First-principles data

Formula	Symmetry	Case	Functional	Remark	Change in the rigid work of separation per Al atom (from the pure crystal's) [eV]	Peak traction (in rigid separation) [GPa]	Relative change in the peak traction (from the pure crystal's) [%]
metallic rhodium	Fm-3m	(111) cleavage through a layer of substitutional Al on Rh sites, Al coverage 4.0 atoms nm⁻² or 1 per 4 primitive 1×1 cells, no net cell charge, cleavage through a 2.19 Å interlayer gap	r2SCAN	not checked against measurements	-0.05	34.3	-0.7